Co3NiTe8 (P-3m1, No. 164), reaction: uptake_S; the RPA on a reaction (on r²SCAN's orbitals); energy released on reaction with solid S (RPA): 0.42 eV per S atom
Pd6GeSb2 (P-62m), reaction: uptake_S; the RPA on a reaction (on r²SCAN's orbitals); energy released on reaction with solid S (RPA): 0.34 eV per S atom